With r2SCAN, we obtain for the (11-20) face of Ca2MgS3 (P-3m1) (9.7 Å slab) an ionization energy of 4.66 eV.
With LDA+U, we obtain for the (010) surface of VGaO3 (Cmcm) (12.1 Å film) (remark: not the ground state) an ionization energy of 5.22 eV.
Calculations on the (010) face of MgCdS2 (Pmc21) (14.1 Å slab) with TASK yield an ionization energy of 6.66 eV.
With optB88-vdW, we obtain for the (110) face of SrAgBi (F-43m) (12.5 Å slab) an ionization energy of 3.82 eV.
With PBEsol, we obtain for the (100) surface of Li2EuGeS4 (I-42m) (9.7 Å film) an ionization energy of 4.44 eV.
With HSE06, we obtain for the (010) surface of Pb2CdS2Se (P1) (8.4 Å film) an ionization energy of 5.38 eV.
Calculations on the neutral point defect Mo_{Se} (next to 2 Mo and 1 W) in a sheet of WMo2Se6 (supercell size: 27 atoms) with HSE06 (remark: doubtful) yield an ionization energy of 4.85 eV.
Calculations on the (311) surface of Li2O (Fm-3m) (9.7 Å film) with r2SCAN+D3(BJ)-ATM yield an ionization energy of 4.29 eV.
Calculations on a free-standing 2D crystal of Na2ZrCl6 (R-3) (3-layer slab) with rVV10 yield an ionization energy of 8.10 eV.
Calculations on the (001) face of EuH2 (Pnma) (10.4 Å slab) with PBEsol yield an ionization energy of 2.16 eV.
Calculations on a neutral Sn vacancy in a sheet of SnTiO3 (30-atom cell) with TM (remark: doubtful) yield an ionization energy of 5.85 eV.
With LDA+SOC, we obtain for a (010)-cut slab of BeZnSe2 (t_film ≈ 8 Å, surface ∥ parent {110}_cubic, outermost Se → Te) an ionization energy of 4.83 eV.
Calculations on the (010) face of MnCO3 (P2/c) (14.3 Å slab) with r2SCAN (remark: not the ground state) yield an ionization energy of 5.61 eV.
With r2SCAN, we obtain for the (100) face of Pb2OF2 (P42/nmc) (16.3 Å slab) an ionization energy of 6.60 eV.
With HSE06, we obtain for the neutral point defect v_{Se} (next to 1 V and 2 W) in a sheet of WMoVSe6 (supercell size: 27 atoms) (remark: doubtful) an ionization energy of 5.68 eV.
With HISS+SOC, we obtain for the (100) face of IrAsTe (P21/c) (12.4 Å slab) an ionization energy of 5.29 eV.
With PBEsol+D3(BJ), we obtain for the (010) face of SrBiO2Br (P21/m) (6.4 Å slab) (remark: doubtful: the cell's symmetry or starting geometry may have kept it from a lower structure) an ionization energy of 5.27 eV.
Calculations on the (110) face of GaTaO4 (C2/m) (10.8 Å slab) with WC yield an ionization energy of 7.01 eV.
With r2SCAN, we obtain for the (001) face of LaAl3O6 (C2/c) (8.2 Å slab) an ionization energy of 6.13 eV.
With HSE06, we obtain for the (100) face of SrScIn (P4/nmm) (4.9 Å slab) an ionization energy of 2.53 eV.
With HISS, we obtain for the (100) face of B5P2AsSb2 (C2) (15.3 Å slab) an ionization energy of 5.30 eV.
Calculations on the (11-20) face of GaAl3P3As (P3m1) (3.9 Å slab) with TM yield an ionization energy of 5.90 eV.
Calculations on the (010) face of SbAlTe3 (P21/m) (6.1 Å slab) with HSE12s yield an ionization energy of 5.79 eV.
Calculations on a free-standing 2D crystal of TaGaOCl4 (C2) (1L) with HSE06 yield an ionization energy of 7.48 eV.